First-principles data

Compound, Case, Theory, Remark, Adsorption energy before reaction (negative if bound) [eV], "Reaction energy ΔE, separated reactants → separated products [eV]", "Reaction energy for the lowest-energy site found, between separated reactants and separated products [eV]", "E(adsorbed products) − E(separated reactants), before desorption [eV]", Desorption energy E_des (gaseous product) [eV]
"a-InGaZnO₄ surface, OH coverage 6.9 nm⁻²", "reaction O-SiHCl2* + H2O → O-SiHCl(OH)* + HCl (co-reactant's ligand exchange; following O-H* + SiHCl3 → O-SiHCl2* + HCl; the grafted Si is bonded to one O of the surface), periodic surface cell, 1.16 nm²", ωB97M-V//r2SCAN+rVV10, not checked against measurements; one patch of a glass that a learned potential made, -0.72, -0.16, -0.34, -0.20, 0.04